## wurtzite BeO (P63mc), vacancy of Be next to interstitial H, charge -1, atom: Be with 4 O at 1.57 to 1.69 Å, 2.6 Å from the defect
PBEsol ΔSCF on r2SCAN geometries results
remark: such values missed their lab check, which had only other elements
Be 1s BE shift vs. pristine crystal: -0.98 eV